When an isolated sheet of ordered Sn0.5Ge0.5S0.5Se0.5 (space group Pmc2_1, No. 26) (4L) is calculated with rev-vdW-DF2, the average nearest-neighbor distance ⟨dNN⟩ is 2.568 Å, the z_max − z_min of the atomic positions is 19.26 Å and the average interlayer distance d is 5.473 Å. We ran PBE+D3(BJ) on an isolated sheet of ordered In0.5Ga0.5Se0.5Te0.5 (space group P3m1, No. 156) (3L) and found that its average nearest-neighbor distance ⟨dNN⟩ is 2.641 Å, its z_max − z_min of the atomic positions is 21.98 Å and its average interlayer distance d is 8.372 Å. We ran PBE on the (111) surface of Al (space group Fm-3m) (18.7 Å film) and found that its average nearest-neighbor distance ⟨dNN⟩ is 2.853 Å, its slab thickness between the outermost nuclei is 16.46 Å and its min. internuclear distance is 2.853 Å. We ran r2SCAN on a (010) slab of TiMoP2 (space group Imm2, No. 44) (9.8 Å thin film) and found that its average nearest-neighbor distance ⟨dNN⟩ is 2.422 Å, its slab thickness between the outermost nuclei is 8.422 Å and its min. internuclear distance is 2.354 Å.